When tetragonal Ba3O2 in I41md is calculated with r²SCAN+rVV10, the net magnetic moment μ is 0.00 Bohr magnetons per atom. We ran r²SCANh on cubic Ge23RuN32 in P-43m and found that its net magnetic moment μ is 0.00 Bohr magnetons per atom. When triclinic AuSc17Ga6O36 in P1 is calculated with HSE06, the net magnetic moment μ is 0.00 Bohr magnetons per atom. We ran r²SCAN+rVV10 on TlErZnS3 in Cmcm (remark: 4f moments left out) and found that its net magnetic moment μ is 0.00 Bohr magnetons per atom. We ran HSE06 on orthorhombic MgSiN2 in Pna21 and found that its net magnetic moment μ is 0.00 Bohr magnetons per atom. When Ba3Y2O5F2 in I4/mmm is calculated with r2SCAN, the net magnetic moment μ is 0.00 Bohr magnetons per atom. We ran r²SCANh on rhombohedral NiHf(BO3)2 in R-3 (remark: the magnetic order is undecided) and found that its net magnetic moment μ is 0.00 Bohr magnetons per atom. When tetragonal Ga4AlN5 in P-4m2 is calculated with r2SCAN, the net magnetic moment μ is 0.00 Bohr magnetons per atom. We ran r2SCAN on LiSbO3 in Pnna and found that its net magnetic moment μ is 0.00 Bohr magnetons per atom. We ran r²SCAN+rVV10 on NaSr6Ni8Ir2Zn3Si2 in P-3m1 and found that its net magnetic moment μ is 0.00 Bohr magnetons per atom. We ran r2SCAN on TiSi5O12 in P2 and found that its net magnetic moment μ is 0.00 Bohr magnetons per atom. We ran r2SCAN on Li15Au4 in I-43d and found that its net magnetic moment μ is 0.00 Bohr magnetons per atom. We ran r2SCAN on orthorhombic InGa2AlO6 in Pna21 and found that its net magnetic moment μ is 0.00 Bohr magnetons per atom. We ran r²SCAN+rVV10 on hexagonal Zr6AuBi2 in P-62m and found that its net magnetic moment μ is 0.00 Bohr magnetons per atom. We ran rev-vdW-DF2 on trigonal CaSnF6 in P-31c and found that its net magnetic moment μ is 0.00 Bohr magnetons per atom. When Sr4In2N in I41/amd is calculated with r2SCAN, the net magnetic moment μ is 0.00 Bohr magnetons per atom.